PBEsol predicts that NaPd3AsP5 [P2_1/c, No. 14] has a heat of formation of -0.47 eV per atom.